{"formula": "MgZnO2:Ge (Pmc2₁, No. 26) with Ge substituting for 3.12% of the Zn (6.6×10²⁰ cm⁻³)", "case": "ordered alloy, periodic array of neutral dopants, at the undoped r2SCAN lattice, site symmetry m", "xc": "r2SCAN", "remark": "not checked against measurements; another form is close in energy, and other methods may prefer it", "average distance from Ge to its nearest neighbors [Å]": 2.151, "d_min(Ge–NN) [Å]": 1.954, "maximum nearest-neighbor (NN) distance d_max of Ge [Å]": 2.734, "off-centre displacement of germanium [Å]": 0.12, "average first-nearest-neighbor (1NN) distance at the host site prior to substitution [Å]": 1.982, "average linear lattice expansion if the cell were free to relax [%]": 0.129}